First-principles data

yttrium sesquioxide (Y₂O₃) (space group Pbcn, orthorhombic), on the lattice of In2O3 by GLLB-SC => theoretical minimum direct energy gap 8.014 eV; vs observed: unstrained Y2O3 (Ia-3): band gap 5.7 eV
wurtzite Si₀.₅Ge₀.₅ (space group P6₃mc, hexagonal), +1.6% biaxial strain in the (10-10) plane by GW (G0W0@PBE) (remark: doubtful: the step to a band edge, which was taken from another method's bands, may not hold here) => theoretical minimum direct energy gap 0.968 eV
ordered CdS₀.₇₅Se₀.₂₅ (space group P3m1, trigonal) by HSE06 => theoretical minimum direct energy gap 1.817 eV
Cu₄OS (space group P4̄3m, cubic) by PBE+D3(BJ) => theoretical minimum direct energy gap 1.119 eV